First-principles data

According to DFT (LDA), indium substituting for lead (InPb) (site 2 of 3) in orthorhombic ordered PbSe<sub>0.75</sub>Te<sub>0.25</sub> (Imm2, orthorhombic) (sublattice concentration 1/16) (remark: doubtful: it includes the strain energy of another functional's geometry) has an energy of substitution of 0.37 eV.

According to r2SCAN+rVV10, a sheet of Mg2CoBr6 (P-31m) (1 layer) has a harmonic average of the effective mass of holes over crystal directions of 2.447 mₑ and a maximum atom-resolved spin moment of 2.596 Bohr magnetons.

According to DFT-HSE06, a neutral germanium-site vacancy (VGe) in hexagonal SrCuGe (P6<sub>3</sub>/mmc, hexagonal) (24-atom cell, μ<sub>i</sub> = μ<sub>i</sub>(pure element)) (remark: doubtful: it includes the strain energy of another functional's geometry) has a formation energy of 1.38 eV.

According to HSE12, a (001)-oriented surface of orthorhombic LaRhSn<sub>2</sub> (Cmcm, orthorhombic) (9.2 Å thick film) has a N(E) within ~0.2 eV of E<sub>F</sub> of 0.432 states/eV per atom.

According to DFT-PBEsol, tetragonal Cs<sub>2</sub>AgCuCl<sub>6</sub> (I4/mmm, tetragonal) has a cell volume per atom of 26.0 Å³/atom.

According to DFT-r2SCAN, a (010)-oriented surface of monoclinic Hg<sub>2</sub>Zn<sub>2</sub>STe<sub>3</sub> (Cm, monoclinic) (6.5 Å thick film) has an ionization potential of 5.62 eV.

According to WC, tetragonal MgSc<sub>2</sub>Pd<sub>3</sub> (P4/mmm, tetragonal) has a N(E) within ~0.4 eV of E<sub>F</sub> of 0.531 states/eV per atom.

According to DFT-r2SCAN, orthorhombic TaNb<sub>7</sub>Ru (Imm2, orthorhombic) has a N(E) within ~0.4 eV of E<sub>F</sub> of 0.971 states/eV per atom and a ΔH<sub>mix</sub> relative to Ta<sub>8</sub>Ru (I4/mmm) and Nb<sub>8</sub>Ru (I4/mmm) of 6.292 meV atom⁻¹.

At the DFT-r2SCAN level, Cl substituting for S in Cs2PdS2 (Immm) (1 in 14) shows a M<sub>tot</sub> per cell of 1 Bohr magnetons.

At the DFT-HSE06 level, a neutral S-on-Se antisite (site 1 of 7) in Cd6Zn2SSe7 (P3m1) (48-atom cell, from the pure elements) shows a formation energy of 0.07 eV.

According to SCAN, monoclinic Pb<sub>5</sub>SnTe<sub>6</sub> (P2/m, monoclinic) has a calculated largest E<sub>g</sub> near the Fermi energy of 0.645 eV and a calculated highest occupied to lowest unoccupied eigenvalue gap of 0.645 eV.

At the DFT-r2SCAN level, Ru substituting for Co in Nb2CoNi3 (P63/mmc) (1 in 6) shows a N(E) within ~0.4 eV of E<sub>F</sub> of 1.203 states/eV per atom, a spin polarisation in the vicinity of the Fermi level of 1.41 % and a maximum atom-resolved spin moment of 1.641 Bohr magnetons.